Computed values

Compound  Space group  Case  Method  Remark  Result
α-Al2O3  R-3c  As(O), charge 0, spin 1/2, about C2 symmetry  PBEsol on HSE06 geometries  -  integrated spin density summed over all Al sites 0.12 electrons; integrated spin density summed over all As sites 0.55 electrons; integrated spin density summed over all O sites 0.32 electrons
2H-AlN  -  C(N), charge +2, spin 1/2, about Cs symmetry  DD-PBE0 on HSE06 geometries  this charge is never the stable one; the ground state is unsure  integrated spin density summed over all Al sites 0.15 electrons; integrated spin density summed over all C sites 0.61 electrons; integrated spin density summed over all N sites 0.25 electrons